Simulation summary

Crystal, System, Theory, Remark, "d_min(Cr–X), X = any neighbouring atom [Å]"
"Cr interstitial in hydrogenated amorphous silicon nitride (a-SiN:H, 20 at.% H)", "total cell charge 0, mean over cells of the lowest-energy site", r2SCAN meta-GGA, this method missed its lab check; the glass is a bond-switching model; the guest binds to a flaw of the glass in some cells, 1.76